Computed values

## SnSi2Te6 (C2/c), temperature: 600, bands: hse06, carriers: holes, doping: 19
strained cells' stresses (r²SCAN+rVV10) results
longitudinal modulus CL as entered in AMSET: 36 GPa

## Cu2CdO4 (I41/a)
strained cells' stresses (r²SCAN+U) results
longitudinal modulus CL as entered in AMSET: 223 GPa